{"compound": "GaN (gallium nitride)", "system": "Si(Ga)-N(i), lowest-energy configuration for each charge state", "method": "DFT (r2SCAN)", "remark": "the pair may not be bound; not checked against measurements", "transition level ε(+2/+1) measured from the VBM [eV]": 0.53, "dε(+2/+1)/dP, referenced to the VBM [meV/GPa]": -12, "pressure coefficient of EC − ε(+2/+1) [meV/GPa]": 47}
{"compound": "β-silicon nitride", "space_group": "#176", "system": "Ge(Si)-P(Si), μ_tot(q = -2) = 1 μB, μ_tot(q = -3) = 0 μB", "method": "DD-r2SCAN", "remark": "it has rearranged away from the named sites; one charge is never the lowest (negative U); the pair isn't bound at some charges", "transition level ε(-2/-3) measured from the VBM [eV]": 5.29, "transition level ε(-2/-3) measured down from the CBM [eV]": 1.66}
{"compound": "extra Ni atom in amorphous SiO2 with one OH group per six Si", "system": "average of the lowest-energy sites of the cells", "method": "DD-PBE0 on r2SCAN geometries", "remark": "not checked against measurements; the glass is a bond-switching model", "transition level ε(+2/+1) measured from the VBM [eV]": 5.16, "transition level ε(+1/0) measured from the VBM [eV]": 6.21, "transition level ε(0/-1) measured from the VBM [eV]": 8.49}
{"compound": "Zn substituting for Hf in free-standing monolayer 1T-HfS2", "method": "r2SCAN+rVV10 + SOC", "remark": "a carrier spreads over the cell; one charge is never the lowest in HSE06 (negative U); such values missed their lab check", "transition level ε(0/-1) measured from the VBM [eV]": 0.76, "transition level ε(0/-1) measured down from the CBM [eV]": 0.80, "ε(0/-1) − E_vac [eV]": -5.88, "transition level ε(-1/-2) measured from the VBM [eV]": 0.60, "transition level ε(-1/-2) measured down from the CBM [eV]": 0.97, "ε(-1/-2) − E_vac [eV]": -6.04}
{"compound": "low quartz (silica)", "system": "S(O)-V(Si), lowest-energy configuration for each charge state", "method": "hybrid DFT (HSE06)", "remark": "not checked against measurements", "transition level ε(+2/0) measured from the VBM [eV]": 3.92}
{"compound": "rhombohedral lanthanum aluminate", "system": "Ta(La)", "method": "hybrid DFT (HSE06)", "remark": "spin-orbit coupling matters here, and is left out; less sure for a partly filled d or f shell; r2SCAN misplaces the host's 4f levels; the host's gap may be too narrow", "transition level ε(+2/+1) measured from the VBM [eV]": 3.52, "transition level ε(+2/+1) measured down from the CBM [eV]": 1.96, "transition level ε(+1/0) measured from the VBM [eV]": 4.11, "transition level ε(+1/0) measured down from the CBM [eV]": 1.37, "transition level ε(0/-1) measured from the VBM [eV]": 5.22, "transition level ε(0/-1) measured down from the CBM [eV]": 0.26}
{"compound": "θ-alumina", "system": "Si(Al)-Si(Al), lowest-energy configuration for each charge state", "method": "DD-r2SCAN", "remark": "its two charges lie on unlike sites or axes; not checked against measurements", "transition level ε(0/-2) measured from the VBM [eV]": 7.67, "dε(0/-2)/dP, referenced to the VBM [meV/GPa]": 53, "pressure coefficient of EC − ε(0/-2) [meV/GPa]": -8}
{"compound": "rhombohedral antimony telluride", "space_group": "#166", "system": "Ru(i)", "method": "hybrid DFT (HSE06)", "remark": "an unsure finite-size correction; a lower state may be missing; spin-orbit coupling matters here, and is left out; less sure for a partly filled d or f shell; a charge may not be stable; this method missed its lab check", "transition level ε(+1/-2) measured from the VBM [eV]": 0.24}
{"compound": "β-Ga2O3", "space_group": "C2/m", "system": "Fe on Ga's site next to interstitial H, on the Ga site with 6 O neighbours at a mean 2.00 Å, net spin 5 μB at charge +1 and 4 μB at charge 0, in a metastable form at charge +1", "method": "HISS", "remark": "this method missed its lab check", "transition level ε(+1/0) measured from the VBM [eV]": 3.37, "transition level ε(+1/0) measured down from the CBM [eV]": 2.02}
{"compound": "wurtzite AlN", "space_group": "P63mc", "system": "Ge on Al's site next to Ti on Al's site, in its lowest form at each charge", "method": "DFT (r2SCAN)", "remark": "its two charges lie on unlike sites or axes; not checked against measurements", "transition level ε(+1/-1) measured from the VBM [eV]": 3.75, "dε(+1/-1)/dP, referenced to the VBM [meV/GPa]": 18, "pressure coefficient of EC − ε(+1/-1) [meV/GPa]": 24}
{"compound": "monoclinic BiSbTe3", "space_group": "#10", "system": "Li(Sb), chemically ordered alloy", "method": "DD-RSH-CAM + a hydrogenic model with r2SCAN's band mass", "remark": "an unsure finite-size correction; spin-orbit coupling matters here, and is left out; this method missed its lab check", "transition level ε(0/-1) measured from the VBM [eV]": 0.00, "transition level ε(0/-1) measured down from the CBM [eV]": 0.47, "transition level ε(-1/-2) measured from the VBM [eV]": 0.00, "transition level ε(-1/-2) measured down from the CBM [eV]": 0.47}
{"compound": "4H-silicon carbide", "space_group": "#186", "system": "Si(C)-O(i), at the k site of C, total magnetic moment 1 μ_B for q = +1 and 0 μ_B for q = 0", "method": "hybrid DFT (HSE06)", "remark": "one charge is never the lowest (negative U)", "transition level ε(+1/0) measured from the VBM [eV]": 1.09, "transition level ε(+1/0) measured down from the CBM [eV]": 2.05}
{"compound": "AlAs (aluminum arsenide)", "system": "Ti(Al), lowest-energy configuration for each charge state", "method": "DFT (r2SCAN)", "remark": "not checked against measurements", "transition level ε(0/-1) measured from the VBM [eV]": 1.54, "dε(0/-1)/dP, referenced to the VBM [meV/GPa]": 17, "pressure coefficient of EC − ε(0/-1) [meV/GPa]": -37}
{"compound": "cubic ordered Mg0.25Zn0.75Se", "space_group": "#215", "system": "Mo(Mg), chemically ordered alloy", "method": "r2SCAN with HSE06 band edges", "remark": "less sure for a partly filled d or f shell; the host's gap may be too narrow", "transition level ε(+2/+1) measured from the VBM [eV]": 1.19, "transition level ε(+2/+1) measured down from the CBM [eV]": 1.45, "transition level ε(+1/0) measured from the VBM [eV]": 1.78, "transition level ε(+1/0) measured down from the CBM [eV]": 0.86}
{"compound": "C-type yttrium oxide", "system": "Mn(i)", "method": "DD-RSH-CAM", "remark": "a lower state may be missing; not converged with the cell's size; less sure for a partly filled d or f shell; a charge may not be stable; the carriers may be the host's own; the host's gap may be too wide; this method missed its lab check", "transition level ε(-2/-3) measured from the VBM [eV]": 7.01, "transition level ε(-2/-3) measured down from the CBM [eV]": 0.07}
{"compound": "baddeleyite (zirconia)", "system": "N(O), 3-fold Zr-coordinated O site, mean distance 2.09 Å, total magnetic moment 1 μB for q = +2 and 0 μB for q = +1, metastable configuration for q = +2", "method": "hybrid DFT (HSE06)", "remark": "one charge is never the lowest (negative U)", "transition level ε(+2/+1) measured from the VBM [eV]": 1.68, "transition level ε(+2/+1) measured down from the CBM [eV]": 3.61}
{"compound": "cubic SrTiO3", "space_group": "Pm-3m", "system": "Pt on Sr's site", "method": "hybrid DFT (HSE06)", "remark": "spin-orbit coupling matters here, and is left out; less sure for a partly filled d or f shell; the host's gap is unsure", "transition level ε(+2/0) measured from the VBM [eV]": 1.38, "transition level ε(+2/0) measured down from the CBM [eV]": 1.95}
{"compound": "ordered Hf0.5Zr0.5O2", "space_group": "#7", "system": "Au(Hf), total magnetic moment 1 μB for q = -4 and 0 μB for q = -5, metastable configuration at q = -4", "method": "HISS", "remark": "one charge is never the lowest (negative U); it has rearranged away from the named sites; an unsure charge correction; this method missed its lab check", "transition level ε(-4/-5) measured from the VBM [eV]": 4.40, "transition level ε(-4/-5) measured down from the CBM [eV]": 2.10}
{"compound": "tetragonal HfSiO4 (hafnium silicate)", "space_group": "#141", "system": "Cu(Hf)", "method": "DD-RSH-CAM", "remark": "less sure for a partly filled d or f shell; this method missed its lab check", "transition level ε(+1/-2) measured from the VBM [eV]": 2.09, "transition level ε(+1/-2) measured down from the CBM [eV]": 6.80, "transition level ε(-2/-3) measured from the VBM [eV]": 7.25, "transition level ε(-2/-3) measured down from the CBM [eV]": 1.65}
{"compound": "tetragonal lead titanate", "system": "Au(Pb)", "method": "hybrid DFT (HSE06)", "remark": "spin-orbit coupling matters here, and is left out; less sure for a partly filled d or f shell; the host's gap is unsure", "transition level ε(+1/-1) measured from the VBM [eV]": 1.31, "transition level ε(+1/-1) measured down from the CBM [eV]": 1.80}
{"compound": "ZnO (zinc oxide)", "system": "P(O), total magnetic moment 0 μB for q = +3 and 1 μB for q = +2, metastable configuration at q = +3", "method": "DD-r2SCAN", "remark": "the same atoms are lower as another defect; it has rearranged away from the named sites; one charge is never the lowest (negative U)", "transition level ε(+3/+2) measured from the VBM [eV]": 2.31, "transition level ε(+3/+2) measured down from the CBM [eV]": 1.04}
{"compound": "gamma-indium monoselenide", "system": "Ni(i)", "method": "DD-RSH-CAM", "remark": "a lower state may be missing; less sure for a partly filled d or f shell; this method missed its lab check", "transition level ε(+2/+1) measured from the VBM [eV]": 1.16, "transition level ε(+2/+1) measured down from the CBM [eV]": 0.29}
{"compound": "cubic ordered In0.75Al0.25As", "space_group": "#215", "system": "Ag(Al), chemically ordered alloy", "method": "hybrid DFT (HSE06)", "remark": "not converged with the cell's size; spin-orbit coupling matters here, and is left out; less sure for a partly filled d or f shell", "transition level ε(0/-1) measured from the VBM [eV]": 0.20, "transition level ε(0/-1) measured down from the CBM [eV]": 0.83}
{"compound": "baddeleyite-type hafnium oxide", "system": "Mg(Hf)-Y(Hf), lowest-energy configuration for each charge state", "method": "DFT (r2SCAN)", "remark": "the pair may not be bound; its two charges lie on unlike sites or axes; not checked against measurements", "transition level ε(-1/-3) measured from the VBM [eV]": 0.76, "dε(-1/-3)/dP, referenced to the VBM [meV/GPa]": 10, "pressure coefficient of EC − ε(-1/-3) [meV/GPa]": -5}